Calculated properties

amorphous Nb2O5, reaction Nb-O + CH3OH → Nb-OCH3 + H-O of one molecule with one Nb-O bond, at one 2.05 Å bond picked for a low transition state, with the attacked Nb bonded to 6 O, and the leaving O to 2 Nb at an angle of 135° to the bond, at the transition state | r2SCAN+rVV10 (remark: a learned potential made the glass; the attacked bond doesn't fully break) | Bader charge of the attacked Nb 2.86 e | Bader charge of the leaving O -1.20 e | Bader charge of the molecule's O -1.15 e | Bader charge of the transferred H 0.65 e